DFT results

DFT-r2SCAN run on KAg2BiCl6 in No. 148 finished: mean atomic volume = 30.9 A^3/atom
DFT (LDA) run on PbSnZn2Te4 in C2/m finished: DOS within ~0.2 eV of E_F = 0.281 states/eV per atom